DFT results

formula; symmetry; system; functional; result
diopside (CaMgSi2O6); -; (110)-oriented surface; r2SCAN; surface formation energy 1.06 J/m2
Ge1 Hg1 Na2 Te4; I-42m, #121; -; r2SCAN with independent particles and HSE06's gap; "polarization anisotropy of the absorption onset 0.71 eV; ion-clamped dielectric constant within the independent-particle approximation (IPA) 9.66; photovoltaic efficiency limit for an absorber thickness of 30 nm 4.9 %; linear absorption coefficient at a wavelength of 589 nm 15.72 per μm"
N2 Sn1 Ti3; P6_3/mmc, #194; (10-10)-oriented surface; r2SCAN; surface formation energy 1.36 J/m2
Hf2 N4 Zr1; C2/m, #12; -; r2SCAN; mean atomic volume 13.3 Å^3/atom